First-principles data

Formula & Space group & Case & Method & Result \\
\hline
cubic Ba$_2$TiFeO$_6$ & Fm-3m, no. 225 & - & r2SCAN+rVV10 & density of states within about 0.4 eV of the Fermi energy 0.165 states/eV per atom; spin polarization ratio near the Fermi energy 89.97 %; largest local magnetic moment (spin contribution) 3.447 μB \\
orthorhombic V$_3$GaN & Cmcm, no. 63 & neutral vanadium vacancy (site 2 of 2), periodic cell with 30 atoms & HSE & density of states within about 0.4 eV of the Fermi energy 0.442 states/eV per atom \\
Ca3Ni2Zn2Sb4 & P-3m1 & neutral Sb vacancy (4-fold site), 33-atom cell & LDA & density of states within about 0.4 eV of the Fermi energy 0.504 states/eV per atom \\
hexagonal SrNi$_2$Al$_9$ & P6/mmm, no. 191 & copper-on-nickel substitution, sublattice concentration 1/12 & HSE & density of states within about 0.4 eV of the Fermi energy 0.298 states/eV per atom \\
orthorhombic Yb$_3$Ag$_2$HgGe$_3$ & Amm2, no. 38 & - & TPSS & density of states within about 0.4 eV of the Fermi energy 0.491 states/eV per atom \\
trigonal YSb$_4$Te$_7$ & P-3m1, no. 164 & neutral tellurium vacancy (site 1 of 4), periodic cell with 36 atoms & rVV10 & density of states within about 0.4 eV of the Fermi energy 0.369 states/eV per atom \\
PtAu2Sn3 & R-3c & Ga substituting for Sn, 1 in 12 & r²SCAN & density of states within about 0.4 eV of the Fermi energy 0.358 states/eV per atom \\
tetragonal Ca$_2$AgCu$_3$P$_4$ & P-4m2, no. 115 & antimony-on-phosphorus substitution (site 3 of 3), x_Sb = 25% & r2SCAN+SOC & density of states within about 0.4 eV of the Fermi energy 0.325 states/eV per atom \\
hexagonal Mo$_3$VS$_6$Se$_2$ & P-6m2, no. 187 & - & rVV10 & density of states within about 0.4 eV of the Fermi energy 0.127 states/eV per atom; spin polarization ratio near the Fermi energy -10.26 %; largest local magnetic moment (spin contribution) 0.882 μB \\
enargite Cu$_3$AsS$_4$ & - & iron-on-arsenic substitution, sublattice concentration 1/4 & HSE & density of states within about 0.4 eV of the Fermi energy 0.250 states/eV per atom; spin polarization ratio near the Fermi energy 47.35 %; net spin magnetic moment per cell 3.007 μB; largest local magnetic moment (spin contribution) 3.702 μB \\
monoclinic La$_2$ZnSi & P2$_1$/m, no. 11 & neutral zinc-on-lanthanum antisite (next to 4 Si and 3 Zn), periodic cell with 32 atoms & GGA-PBEsol & density of states within about 0.4 eV of the Fermi energy 0.923 states/eV per atom \\
trigonal Ba$_3$Au$_2$Zn$_2$P$_4$ & P-3m1, no. 164 & neutral phosphorus-on-gold antisite, periodic cell with 33 atoms & GGA-PBEsol & density of states within about 0.4 eV of the Fermi energy 0.218 states/eV per atom \\
trigonal TiMoSe$_2$Te$_2$ & P3m1, no. 156 & sulfur-on-selenium substitution (site 4 of 4), sublattice concentration 1/12 & LDA & density of states within about 0.4 eV of the Fermi energy 0.505 states/eV per atom \\
1T-zirconium ditelluride & - & - & LDA & density of states within about 0.4 eV of the Fermi energy 0.333 states/eV per atom \\
tetragonal La$_2$BiO$_2$ & I4/mmm, no. 139 & lithium-on-bismuth substitution, sublattice concentration 1/5 & r²SCAN & density of states within about 0.4 eV of the Fermi energy 0.176 states/eV per atom \\
rhombohedral Nb$_3$Ru$_4$Ga & R-3m, no. 166 & - & GGA-PBEsol & density of states within about 0.4 eV of the Fermi energy 0.876 states/eV per atom \\